crystal  case  functional  remark  result
Si-doped tetragonal Hf$_{0.5}$Zr$_{0.5}$O$_2$ (P42/nmc) with 6.25% of the cation sites substituted  clamped to the polar phase's (001) plane at 0% biaxial strain, in its own lowest orientation, one quasi-random Hf15Zr15Si2O64 cell  r²SCAN+rVV10  this method missed its lab check; the monoclinic phase is strongly distorted; the tetragonal cell is distorted, and is tetragonal only on average  energy relative to the monoclinic film -9.9 meV per formula unit
OH-terminated α-cristobalite SiO$_2$(101) bearing 4.9 single Si–OH groups per square nanometer  O atom (in C3H11HfO6Ti; bonded to C, Ti and Hf) of the adsorbed product of the step Hf-O-H* + Ti(OMe)4 → Hf-O-Ti(OMe)3* + MeOH (earlier: HfCl4 binds at O-H and loses Cl as HCl, then H2O replaces the grafted group's Cl with OH, releasing HCl (three times)), coverage 0.61 per nm²  r²SCAN ΔSCF on r²SCAN+rVV10 geometries  its lab check passed, but had no case like this; the product may have lower forms  O 1s binding energy (referenced to the vacuum level of the adsorbate-free surface, calibrated to one measured line) 538.08 eV; O 1s relative binding energy (substrate line set to zero) 0.11 eV; O 1s initial-state shift vs. the substrate line 0.67 eV; final-state (screening) contribution to the O 1s binding energy shift from the substrate line -0.56 eV